First-principles data

Within PBE, the (100) facet of MoP2 (molybdenum diphosphide) (C2/m) (thickness t = 7.4 Å) is found to have a density of states within about 0.2 eV of the Fermi level of 0.452 states/eV per atom.